{"formula": "RbLiCl₂", "sg": "P4/nmm", "xc": "DD-r2SCANH+SOC", "computed lowest direct band-gap energy E_dir [eV]": 8.736}
{"formula": "L10 NiPt", "sg": "P4/mmm", "xc": "PET-OMat-S (machine-learned potential)", "volume per atom [Å^3/atom]": 13.3}
{"formula": "Ru3CdSiGe", "sg": "I4/mmm", "xc": "PET-OMat-S (machine-learned potential)", "lowest q = 0 optical phonon frequency ν_opt (minus sign if imaginary) [cm⁻¹]": -27.62}
{"formula": "orthorhombic molybdenum monoboride", "case": "-0.8% (001) biaxial strain", "xc": "HSE06", "computed E_g [eV]": 0.00, "measured": "unstrained MoB (β, Cmcm): band gap 0 eV (metallic, no gap)"}